Simulation summary

Compound & System & Functional & Remark & Result \\
\hline
4H-silicon carbide & complex formed by aluminum on the silicon site and carbon on the silicon site, 4H polytype, charge 0, spin 1/2, on the quasi-cubic site of Si and the quasi-cubic site of Si, about C1 symmetry, nucleus: C with 1 C at 1.59 Å, 2 Si at 1.94 Å and 1 Al at 2.16 Å, with the most spin & r2SCAN on HSE06 geometries & in a test radical the isotropic part was over 25% off the all-electron value & carbon-13 contact hyperfine coupling 53.7 MHz; ¹³C anisotropic hyperfine parameter b (A∥ = a + 2b) 31.9 MHz \\
diamond (carbon) & complex formed by a boron substitutional and a sulfur substitutional, charge 0, spin 1/2, about Cs symmetry, nucleus: C with 4 C at 1.53 to 1.56 Å, 2.47 Å from the atom with the most spin, mean of 2 alike & PBEsol on HSE06 geometries & - & carbon-13 contact hyperfine coupling 44.2 MHz; ¹³C anisotropic hyperfine parameter b (A∥ = a + 2b) 0.75 MHz; site spin magnetisation (Voronoi-cell integration) 0.021 electrons \\